Calculated properties

## 2H-AlN, complex of aluminum-site boron and aluminum-site yttrium, charge -1, spin 1/2, about Cs symmetry, nucleus: N with 4 Al at 1.85 to 1.89 Å, 2.98 Å from the atom with the most spin
PBEsol on HSE06 geometries results
isotropic ¹⁴N hfcc: 20.6 MHz
dipolar hyperfine coupling T of ¹⁴N (A∥ = A$_{iso}$ + 2T): 1.68 MHz
¹⁴N NQCC: -0.21 MHz
integrated spin magnetization in the atom's Voronoi volume: 0.045 electrons

## c-BN, complex of nitrogen-site carbon and boron-site magnesium, charge +1, spin 1/2, about C1 symmetry, nucleus: N with 4 B at 1.55 to 1.57 Å, 2.39 Å from the atom with the most spin
r²SCAN on HSE06 geometries results
remark: probably depends on the cell's size; in a test radical the isotropic part was over 25% off the all-electron value
isotropic ¹⁴N hfcc: 5.20 MHz
dipolar hyperfine coupling T of ¹⁴N (A∥ = A$_{iso}$ + 2T): 3.31 MHz

## β-Si3N4 (P63/m), Re on Si's site, charge +1, spin 1, about Cs symmetry, nucleus: N with 2 Si at 1.73 to 1.74 Å and 1 Re at 1.90 Å, 1.9 Å from the atom with the most spin, mean of 2 alike
HSE06 results
isotropic ¹⁴N hfcc: -0.63 MHz
dipolar hyperfine coupling T of ¹⁴N (A∥ = A$_{iso}$ + 2T): 2.98 MHz
¹⁴N NQCC: -1.72 MHz
quadrupolar asymmetry parameter η$_Q$: 0.26
integrated spin magnetization in the atom's Voronoi volume: 0.144 electrons
s-projected spin magnetization within the atom's PAW sphere: 0.001 electrons

## wurtzite GaN, gallium-site rhenium, charge +2, spin 1, about C3v symmetry, nucleus: N with 1 Re at 1.94 Å and 3 Ga at 2.03 Å, 1.94 Å from the atom with the most spin
r²SCAN on HSE06 geometries results
remark: in a test radical the isotropic part was over 25% off the all-electron value
isotropic ¹⁴N hfcc: 1.84 MHz
dipolar hyperfine coupling T of ¹⁴N (A∥ = A$_{iso}$ + 2T): -1.61 MHz